- Y2Ba2AsP (space group Imma): DFT-r2SCAN formation energy -1.03 eV/atom
- RuSn2 (space group I4/mcm): DFT-PBEsol formation energy -0.19 eV/atom
- CsInSe2 (space group I-4m2): WC formation energy -0.98 eV/atom
- SnNi8Y2Ge (space group Immm): DFT-HSE06 formation energy -0.42 eV/atom
- ZnRb2I3Cl (space group Immm): DFT-PBEsol formation energy -1.31 eV/atom
- NiAsTe (space group P3m1): RPA@r2SCAN (remark: doubtful: it includes the strain energy of another functional's geometry) formation energy -0.11 eV/atom
- NiAu3 (space group P4/mmm): revTPSS formation energy 0.05 eV/atom
- AuYOSe (space group Cmme): rMS-RPBEl (remark: doubtful: it includes the strain energy of another functional's geometry) formation energy -1.85 eV/atom
- GaPtLaN (space group P4/nmm): DFT-HSE06 formation energy -1.10 eV/atom
- AuRbS (space group P-6m2): DFT-HSE06 (remark: doubtful: it includes the strain energy of another functional's geometry) formation energy -0.64 eV/atom
- W3MoTa6 (space group Amm2): SG4 formation energy -0.10 eV/atom
- TaTi2N3 (space group P63mc): vdW-DF-cx (remark: doubtful: it includes the strain energy of another functional's geometry) formation energy -1.27 eV/atom